Computed values

## La₈FeSn₂ in C2/m
r²SCAN results
electrons per atom (filled shells, Sn 5s): 1.3
band centre from the Fermi level (filled shells, Sn 5s): -7.21 eV
electrons per atom (filled shells, Sn 5p): 2.8
band centre from the Fermi level (filled shells, Sn 5p): -1.99 eV

## CaTi₂O₅ in Cmcm
r²SCAN results
field gradient Vzz (Ca): 2.82 ×10²¹ V/m²
field gradient's asymmetry (Ca): 0.50
quadrupole coupling size (Ca): 2.79 MHz
highest NQR line (Ca): 0.582 MHz
field gradient Vzz (Ti): 2.20 ×10²¹ V/m²
field gradient's asymmetry (Ti): 0.81

## La₂Co₂In₂C in C2/m
r²SCAN results
states at the Fermi level per eV per atom of its element (La 5d): 0.56
states at the Fermi level per eV per atom of its element (La 4f): 0.074
states at the Fermi level per eV per atom of its element (Co 3d): 0.81
states at the Fermi level per eV per atom of its element (In 5s): 0.032
states at the Fermi level per eV per atom of its element (In 5p): 0.50
states at the Fermi level per eV per atom of its element (C 2p): 0.27

## Y₄O(NO₃)(OH)₉ in P2₁
r²SCAN results
mean electron effective mass: 46.00 electron masses

## Mn₂SnS₄ in Fd3̄m
r²SCAN results
states at Fermi level with spin-orbit coupling: 0.04 per eV per atom

## TlPbGeTe3 in P21/m
r2SCAN+rVV10 results
mean Bader charge (Tl): 0.47 e
mean Bader charge (Pb): 0.72 e
mean Bader charge (Ge): 0.34 e
mean Bader charge (Te): -0.51 e

## Y₄PdCu₃ in Pmm2
r²SCAN results
colour CIELAB (L*): 79
colour CIELAB (a*): 1
colour CIELAB (b*): 11
colour CIELAB (C*): 12

## AuAsF₆ in C2/c
r²SCAN results
mean Bader basin volume (Au): 27.5 Å³
mean Bader basin volume (As): 5.1 Å³
mean Bader basin volume (F): 14.1 Å³

## Fe₃(P₂O₇)₂ in P2₁/c
r2SCAN+U shifted to the HSE06 gap results
refractive index at long wavelengths: 1.84
electronic permittivity: 3.38
refractive index at 589 nm: 1.82
birefringence at long wavelengths: 0.069
birefringence at 589 nm: 0.141
onset of direct absorption at 1 per μm: 1.51 eV

## CaRuRhGe₂ in I4̄m2, recoil-free γ-ray resonance absorption by ruthenium-99
r²SCAN results
isomer shift against Ru metal (Ru): -0.49 mm/s
quadrupole coupling (Ru): 0.16 mm/s
field gradient Vzz (Ru): 2.12 ×10²¹ V/m²
field gradient's asymmetry (Ru): 0.00

## Sc₃FeC₄ in Immm
r²SCAN results
colour CIELAB (L*): 72
colour CIELAB (a*): 1
colour CIELAB (b*): 7
colour CIELAB (C*): 7

## Ca₈Pd₃Au₂ in Cmmm
r²SCAN results
volume: 27.5 Å³ per atom

## SrPd₂Bi₂ in P4/nmm
r2SCAN+rVV10 results
nearest neighbours (Pd–Bi): 2.68 Å
nearest neighbours (Sr–Pd): 3.52 Å

## Hf4Au2CN in P-3m1
r²SCAN results
formation energy: -0.98 eV per atom

## Sc(NH₃)₂Cl₃ in P1̄
r2SCAN+rVV10 results
computed band gap: 4.37 eV

## InGa₅ in Immm
r²SCAN results
resistivity times mean free path along worst axis: 13.7 ×10⁻¹⁶ Ω m²